Calculated properties

Formula	Space group	Theory	Remark	Largest atomic magnetic moment [μB]	Magnetization [T]	Magnitude of the spin polarization at the Fermi level [%]	FM stabilisation energy against the most favourable competing order [meV per magnetic atom]
rhombohedral Co4GaGe3	#146	OFR2	the magnetic order is undecided	0.37	0.15	76	1
Fe5Pd7	C2/m	DFT (r2SCAN)	-	3.43	1.24	61	31